Computed values

According to r2SCAN, Ca3Pt8Au [R3m] has a ρλ figure of merit along the worst transport axis of 14.2 ×10⁻¹⁶ Ω m².
According to r2SCAN, Pd3AuGa [P-1] has a ρλ figure of merit along the worst transport axis of 13.1 ×10⁻¹⁶ Ω m².
According to r2SCAN, BaSrAl2Ge2 [P-3m1] has a ρλ figure of merit along the worst transport axis of 36.8 ×10⁻¹⁶ Ω m².
At the r2SCAN level, SrPt4Ge2 [P42/mnm] shows a ρλ figure of merit along the worst transport axis of 28.6 ×10⁻¹⁶ Ω m².